DFT results

At the RPBE level, the Hf6Zn7 (0001) surface (space group R-3m) shows an adsorption energy of H by RPBE of -0.70 eV. At the HSE06 level, yttrium ruthenate pyrochlore shows a calculated least direct gap of 1.79 eV. At the r2SCAN level, the Ni2As (1 3 0) surface (space group Cmc21) (spin-unpolarized) shows a work function of 4.85 eV. According to RPBE, the YFe2B2 (1 0 3) surface (space group I4/mmm) has an adsorption energy of whole N2 in RPBE of -0.68 eV. At the optB86b-vdW level, zirconium triselenide (ZrSe3) (space group P21/m) shows a density of 5.72 g/cm³ and an energy above competing phases of -56 meV/atom. According to the study of doping limits (r2SCAN, against HSE06's band edges), ZnGa2GeN4 (space group P1) has a p-type doping limit above the valence-band top of 1.83 eV and a n-type doping limit below the conduction-band bottom of 0.71 eV. At the r2SCAN+rVV10 level, Cu2Ga2Te3Se (space group C2) shows a volume of 25.5 Å³/atom. According to r2SCAN, MgZn4S5 (space group Cmc21) has a formation energy of -1.11 eV/atom. According to r2SCAN, the Cs2MgF4 (0 0 1) surface (space group I4/mmm) has an adsorption energy of CO by the try's functional of -0.094 eV and a length of the adsorbed CO's bond of 1.128 Å. At the r2SCAN level, the LiMgSb (3 3 1) surface (space group F-43m) shows a surface energy of 0.13 J/m2. At the HSE06+D3 level, Mg2P2Se6 (space group R-3) shows a calculated band gap of 3.00 eV. According to r2SCAN+rVV10, Ho5PdSb2 (space group Pnma) has a density of 9.33 g/cm³, an energy above competing phases of -1 meV/atom and a states at Fermi level of 0.55 per eV per atom. At the r2SCAN level, InGeTe2 (space group R-3m) shows a calculated band gap of 0.00 eV. At the r2SCAN+rVV10 level, CsGaTe2 (space group C2/c) shows a shear modulus of 6 GPa and a Young's modulus of 17 GPa. At the r2SCAN level, Ir7Al (space group Fm-3m) shows a density of 20.19 g/cm³, an energy above competing phases of 11 meV/atom, a cohesive energy of 6.93 eV/atom and a states at Fermi level of 0.64 per eV per atom. At the the study of a defect (r2SCAN+rVV10, against HSE06's band edges) level, interstitial S in AgCd2AlTe4 (space group I-42m) shows a defect's formation energy in mid-gap, under the growth that favours it of 1.76 eV and an interstitial's formation energy in mid-gap, from its element of 0.64 eV. At the r2SCAN+rVV10 level, K3Na2AuP2 (space group P63/mmc) shows a density of 3.11 g/cm³, an energy above competing phases of 18 meV/atom and a cohesive energy of 2.49 eV/atom. At the r2SCAN level, Cu2TiGa (space group Fm-3m) shows a density of 7.67 g/cm³, an energy above competing phases of 20 meV/atom, a cohesive energy of 4.09 eV/atom and a states at Fermi level of 0.39 per eV per atom. At the r2SCAN level, the (110) surface of TaGe (space group Pnma) shows a surface energy of 0.96 J/m2. At the r2SCAN level, the D019 Mn3Ga (0001) surface (space group P63/mmc) shows a surface energy of 1.39 J/m2. According to r2SCAN+U, Ba3MnO5 (space group I4/mcm) has a calculated band gap of 1.36 eV. According to r2SCAN, the (010) surface of HfCrCo (space group Amm2) has a surface energy of 2.33 J/m2. At the r2SCAN level, Cu9Au5 (space group C2/m) shows a net magnetic moment of 0.00 μB/atom. At the the study of doping limits (r2SCAN, against HSE06's band edges) level, NaTbSe2 (space group R-3m) shows a n-type doping limit below the conduction-band bottom of -0.54 eV and a p-type doping limit above the valence-band top of 0.25 eV.